Computed values

Formula, Symmetry, System, Functional, Remark, Result
Ni₃Pt₄In, Pmmm, -, r2SCAN, -, density of states within about 0.4 eV of the Fermi level 0.830 states/eV per atom; spin polarisation near the Fermi level -56.76 %; largest spin moment on one atom 0.990 μB
BaCa₃Pd, Pm3̄m, "neutral palladium-site vacancy (V_Pd), supercell size: 40 atoms, reference: pure elements", r2SCAN, -, formation energy 1.51 eV
RuRhPt₂Al₄, P4mm, -, PBEsol, -, volume 13.7 Å³/atom
Fr₂Li₂ZnHgSe₄, C222, -, HSE06, doubtful: it includes the strain energy of another functional's geometry, energy of mixing from FrLiHgSe2 and FrLiZnSe2 in the I-4m2 structure -5.218 meV/atom